We ran r2SCAN+U+rVV10 on Li5MnCl7 (P2/m, no. 10) and found that its atomic volume is 18.7 Å^3/atom.

When Mg2Rh (I4/mmm) is calculated with GGA-PBE, the formation energy from the elements is -0.41 eV per atom.

When potassium cyanide (P6_3mc, no. 186) is calculated with r2SCAN meta-GGA, the magnetic moment per atom is 0.00 Bohr magnetons per atom.

We ran r2SCAN meta-GGA on Sm2Sb2AsTe (P4mm) (remark: 4f moments left out) and found that its magnetic moment per atom is 0.00 Bohr magnetons per atom.

When ThPtPb (F-43m, no. 216) is calculated with r2SCAN meta-GGA, the formation energy from the elements is -1.03 eV per atom.

We ran r2SCAN meta-GGA on Na3MnSnP3 (P-4m2, no. 115) and found that its highest magnetic moment on any atom is 3.72 Bohr magnetons, its magnetisation μ0M is 0.00 T and its lowest energy among non-FM spin configurations, referenced to FM is -552 meV per magnetic atom.

We ran r2SCAN meta-GGA on Na6Cu9(PO4)8 (P-1) and found that its formation energy from the elements is -1.91 eV per atom.

When Rb3CuAu2S3 (P2_1/m, no. 11) is calculated with r2SCAN+rVV10, the shear modulus is 5.5 GPa and the Young modulus is 14.6 GPa.

We ran r2SCAN+rVV10 on orthorhombic cobalt ditelluride and found that its ρ is 7.90 g/cm³, its E_coh per atom is 3.53 eV per atom and its electronic density of states at the Fermi level N(EF) is 0.26 per eV per atom. When CoTe2 (Pnnm) is measured, the density is 8 g/cm³ (marcasite, from X-ray cell) and the cohesive energy is 3.1 eV per atom (marcasite, atomization enthalpy at 298 K, emf cell).

We ran r2SCAN+U on LiNiO2 (C2/m) (element: Li) and found that its energy above hull after full Li removal is 133 meV per atom.

When P2SeS2 (I2_12_12_1, no. 24) (ISPIN = 1) is calculated with r2SCAN meta-GGA, the ρ is 1.71 g/cm³ and the E_coh per atom is 3.11 eV per atom.

We ran GGA-PBE on B4O5S (C2, no. 5) and found that its atomic volume is 32.6 Å^3/atom.

When C5H6OS2 (P2_1, no. 4) is calculated with r2SCAN+D4, the formation energy from the elements is -0.11 eV per atom.

When Cs2NiAs2 (Pnma, no. 62) is calculated with r2SCAN meta-GGA, the atomic volume is 33.5 Å^3/atom.

When Sr3Bi2Si3O12 (P-3, no. 147) is calculated with HSEsol, the formation energy from the elements is -2.65 eV per atom.

We ran r2SCAN meta-GGA on KBPO4F (Cc, no. 9) and found that its ρ is 2.58 g/cm³, its ΔE vs. competing phases is -25 meV per atom and its E_coh per atom is 5.49 eV per atom.